DFT results

DFT (r2SCAN) run on Ca5Ir3O12 [#189], calculated at 600 K (remark: metallic, and in good metals electrons carry most of the heat; the lattice part leaves out scattering by electrons, so may be too high) finished: a-axis lattice thermal conductivity of a single 100 nm grain = 1.9 W m-1 K-1, lattice thermal conductivity along the b axis within a single 100 nm grain = 1.9 W m-1 K-1, single-grain lattice thermal conductivity κ_l (c axis, 100 nm grain) = 9.0 W m-1 K-1
DFT (r2SCAN) run on TbOsGa3 [#221] finished: superconducting energy gap in the absence of 4f moments = 0.17 meV, relative width of the SC gap distribution (4f moments ignored) = 63 %, London magnetic penetration depth with 4f moments neglected = 68 nm, SC coherence length (4f electrons treated as nonmagnetic) = 360 nm, Sommerfeld constant γ including the electron-phonon factor (1 + λ) = 7.4 mJ/(K² mol of formula units), electronic density of states N(E_F) for both spin directions = 0.41 per eV per atom